1. Y2SbP in P4/mmm: r2SCAN+rVV10 density of states within about 0.4 eV of the Fermi level 0.098 states/eV per atom
2. ZrTaC2 in P4/mmm: LAK (remark: doubtful) density of states within about 0.4 eV of the Fermi level 0.257 states/eV per atom
3. Cr3Mo in Fm-3m: DFT (PBE) density of states within about 0.4 eV of the Fermi level 0.759 states/eV per atom
4. B2 ZrRu in Pm-3m: DFT (PBEsol) density of states within about 0.4 eV of the Fermi level 0.376 states/eV per atom, shear modulus (Hill average) 84.26 GPa, Young's modulus (Hill average) 221.6 GPa, elastic constant C11 354.8 GPa, elastic constant C12 121.8 GPa, elastic constant C44 67.68 GPa
5. HfTiN2 in P4/mmm, 1 + 1 superlattice: revPBE density of states within about 0.4 eV of the Fermi level 0.407 states/eV per atom
6. ScPbS2 in P4/mmm: vdW-DF-cx density of states within about 0.4 eV of the Fermi level 0.525 states/eV per atom
7. HfZrNi4Si4 in Cmmm: DFT (LDA) density of states within about 0.4 eV of the Fermi level 0.564 states/eV per atom
8. MgPbSe2 in P4/mmm: RPBE density of states within about 0.4 eV of the Fermi level 0.040 states/eV per atom
9. Pd in Fm-3m: rSCAN (remark: doubtful) density of states within about 0.4 eV of the Fermi level 1.547 states/eV per atom
10. L12 AuCu3: LAK density of states within about 0.4 eV of the Fermi level 0.260 states/eV per atom
11. CaGa4 in Fmmm: DFT (PBE) density of states within about 0.4 eV of the Fermi level 0.254 states/eV per atom
12. α-MoB2 in P6/mmm: DFT (r2SCAN) density of states within about 0.4 eV of the Fermi level 0.458 states/eV per atom